We ran r2SCAN+U, with HSE06's ε∞ on GdFeO3 (P63cm) and found that its highest zone-centre phonon wavenumber with the longitudinal-optical (LO) correction is 725 cm-1. When monoclinic wolframite-type CuWO4 (P2/c) is calculated with r2SCAN+U, with HSE06's ε∞, the highest zone-centre phonon wavenumber with the longitudinal-optical (LO) correction is 952 cm-1 and the greatest of the three principal refractive indices is 2.27. When Na4CrSbO6 (#5) is calculated with r2SCAN+U, with HSE06's ε∞, the highest zone-centre phonon wavenumber with the longitudinal-optical (LO) correction is 652 cm-1. When Li2VHO2 (P-3m1) is calculated with r2SCAN, with HSE06's ε∞, the highest zone-centre phonon wavenumber with the longitudinal-optical (LO) correction is 1134 cm-1 and the greatest of the three principal refractive indices is 2.14. We ran r2SCAN+U, with HSE06's ε∞ on SrBiFeTiO6 (R3) and found that its highest zone-centre phonon wavenumber with the longitudinal-optical (LO) correction is 779 cm-1. We ran r2SCAN+U, with HSE06's ε∞ on Cu2Ti2GeO8 (#12) and found that its highest zone-centre phonon wavenumber with the longitudinal-optical (LO) correction is 765 cm-1 and its static birefringence Δn(0) is 2.23. We ran r2SCAN+U, with HSE06's ε∞ on Na10Cu5Ti4GeO20 (#12) and found that its highest zone-centre phonon wavenumber with the longitudinal-optical (LO) correction is 683 cm-1 and its static birefringence Δn(0) is 4.54. When the copper vanadium oxide Cu5V2O10 (#14) is calculated with r2SCAN+U, with HSE06's ε∞, the highest zone-centre phonon wavenumber with the longitudinal-optical (LO) correction is 1032 cm-1 and the greatest of the three principal refractive indices is 2.22. We ran r2SCAN+U, with HSE06's ε∞ on Ba4NiO5 (P4/nmm) and found that its highest zone-centre phonon wavenumber with the longitudinal-optical (LO) correction is 520 cm-1 and its Reststrahlen band width (Re ε < 0) within 30–330 cm⁻¹ is 151 cm-1. We ran r2SCAN, with HSE06's ε∞ on gadolinium pyrosilicate (#227) and found that its highest zone-centre phonon wavenumber with the longitudinal-optical (LO) correction is 780 cm-1. When monoclinic FeNbO4 (P2/c) is calculated with r2SCAN+U, with HSE06's ε∞, the highest zone-centre phonon wavenumber with the longitudinal-optical (LO) correction is 847 cm-1 and the static birefringence Δn(0) is 1.24. When the gadolinium scandium oxide Gd3ScO6 (#36) is calculated with r2SCAN, with HSE06's ε∞, the highest zone-centre phonon wavenumber with the longitudinal-optical (LO) correction is 683 cm-1. We ran r2SCAN+U, with HSE06's ε∞ on FeAlV2O8 (P-1) and found that its highest zone-centre phonon wavenumber with the longitudinal-optical (LO) correction is 1062 cm-1 and its static birefringence Δn(0) is 5.14. When LiVS2 (P63/mmc) is calculated with r2SCAN+rVV10, with PBEsol+U's ε∞, the highest zone-centre phonon wavenumber with the longitudinal-optical (LO) correction is 463 cm-1. We ran r2SCAN+U, with HSE06's ε∞ on La4Ni2HfTiO12 (#2) and found that its highest zone-centre phonon wavenumber with the longitudinal-optical (LO) correction is 784 cm-1. When the sodium magnesium manganese fluoride Na2MgMnF6 (#33) is calculated with r2SCAN+U, with HSE06's ε∞, the highest zone-centre phonon wavenumber with the longitudinal-optical (LO) correction is 552 cm-1 and the 1/ε∞ − 1/ε_0 is 0.400. When Cu2SiF8 (#12) is calculated with r2SCAN+U+rVV10, with HSE06's ε∞, the highest zone-centre phonon wavenumber with the longitudinal-optical (LO) correction is 832 cm-1 and the total width of the hyperbolic bands is 286 cm-1. We ran r2SCAN+rVV10, with PBEsol+U's ε∞ on Mn2Sb2S5 (C2/m) and found that its highest zone-centre phonon wavenumber with the longitudinal-optical (LO) correction is 281 cm-1 and its greatest of the three principal refractive indices is 4.75. We ran r2SCAN+U, with HSE06's ε∞ on pseudolyonsite (copper(II) orthovanadate) and found that its highest zone-centre phonon wavenumber with the longitudinal-optical (LO) correction is 954 cm-1 and its greatest of the three principal refractive indices is 2.21. We ran r2SCAN+U, with HSE06's ε∞ on the strontium rhodium molybdenum oxide Sr2RhMoO6 (#87) and found that its highest zone-centre phonon wavenumber with the longitudinal-optical (LO) correction is 807 cm-1 and its greatest of the three principal refractive indices is 2.56. When trirutile Ta2VO6 is calculated with r2SCAN, with HSE06's ε∞, the highest zone-centre phonon wavenumber with the longitudinal-optical (LO) correction is 831 cm-1. When the gadolinium titanium tantalum oxide Gd9Ti6TaO28 (#1) is calculated with r2SCAN, with HSE06's ε∞, the highest zone-centre phonon wavenumber with the longitudinal-optical (LO) correction is 853 cm-1 and the greatest of the three principal refractive indices is 2.19. We ran r2SCAN+U, with PBEsol+U's ε∞ on Nb2VO4 (Pnnm) and found that its highest zone-centre phonon wavenumber with the longitudinal-optical (LO) correction is 716 cm-1. We ran r2SCAN+rVV10 on zirconium molybdate (#12) and found that its highest zone-centre phonon wavenumber with the longitudinal-optical (LO) correction is 992 cm-1 and its out-of-plane static relative permittivity εr is 13.12.